Calculated properties

compound, symmetry, case, method, remark, result
ordered Zr0.25Ti0.75O2, Pm, under uniaxial strain of +1.2% in the [010] direction, DFT-PBEsol, -, "hole mass (harmonic mean over directions) 1.478 m_e; energy relative to the unstrained cell 1.539 meV/atom; uniaxial stress, positive in tension 3.582 GPa"
C2H7N3O2, P-1, "under biaxial strain of +2.4% in the (010) plane, other dimensions fixed", r²SCAN+D3(BJ), doubtful, hole mass (harmonic mean over directions) 3.979 m_e
C6H6In2F2O4, P-1, -, r²SCAN+D3(BJ), doubtful, hole mass (harmonic mean over directions) 3.410 m_e
C4H15B11Br6Si, P-1, -, r²SCAN+D3(BJ), doubtful: the cell isn't fully relaxed, hole mass (harmonic mean over directions) 2.377 m_e